{"formula": "monoclinic TlSbB2O6", "sg": "Cc", "xc": "DFT (r2SCAN)", "ΔE_hull [meV/atom]": 2, "cohesion energy [eV/atom]": 5.38, "ρ_calc [g/cc]": 5.77, "ΔEf with SOC [eV/atom]": -1.954}
{"formula": "monoclinic Rb2KYbF6", "sg": "P2_1/c", "xc": "DFT (r2SCAN)", "Rb 4p orbital occupancy per atom": 5.9, "rubidium 4p band centre (filled states only, valence band top at zero) [eV]": -8.96, "K 3p orbital occupancy per atom": 6.0, "potassium 3p band centre (filled states only, valence band top at zero) [eV]": -11.15, "Yb 5d orbital occupancy per atom": 1.0, "ytterbium 5d band centre (filled states only, valence band top at zero) [eV]": -3.39}
{"formula": "monoclinic Ca4AuIn", "sg": "C2/c", "xc": "DFT (r2SCAN)", "unscreened intraband plasma energy [eV]": 2.59, "lowest principal unscreened plasma frequency [eV]": 2.34, "lowest plasmon energy [eV]": 10.02, "negative of the ratio of the real to the imaginary part of the permittivity at 633 nm": 1.1, "absorptance averaged over the solar spectrum in the opaque limit [%]": 34, "luminous transmittance of a 10 nm thick film [%]": 48}
{"formula": "monoclinic Rb3Nd2AcS6", "sg": "C2/m", "xc": "r2SCAN+rVV10", "nearest-neighbour bond length d(Nd–S) [Å]": 2.87, "nearest-neighbour bond length d(Ac–S) [Å]": 2.98, "nearest-neighbour bond length d(Rb–S) [Å]": 3.29}
{"formula": "NaBa5Pd2", "sg": "Immm", "xc": "DFT (r2SCAN)", "average volume per atom [Å3/atom]": 44.8}
{"formula": "Fr2Pb(NO3)2Cl2", "sg": "I41/amd", "xc": "DFT (r2SCAN)", "formation energy [eV/atom]": -1.14}
{"formula": "ZrV3S6", "sg": "P6322", "xc": "hybrid DFT (HSE06)", "calculated E_gap [eV]": 0.96}
{"formula": "tetragonal ZrTa2Ir9", "sg": "P4/mmm", "xc": "DFT (r2SCAN)", "formation energy [eV/atom]": -0.78}
{"formula": "monoclinic KFeTiSe3", "sg": "P2_1/m", "xc": "DFT (r2SCAN)", "magnetization [T]": 0.24, "spin polarization at the Fermi level [%]": -99}
{"formula": "tetragonal Cr4Ni15Ga", "sg": "P4/mmm", "xc": "DFT (r2SCAN)", "DOS at the Fermi level [per eV per atom]": 1.01}
{"formula": "monoclinic Cs2KMn3F12", "sg": "C2/c", "xc": "r2SCAN+U", "ΔE_hull [meV/atom]": 0.0, "ρ_calc [g/cc]": 3.87}
{"formula": "tetragonal V2FeB2", "sg": "P4/mbm", "xc": "DFT (r2SCAN)", "DOS at the Fermi level [per eV per atom]": 0.40}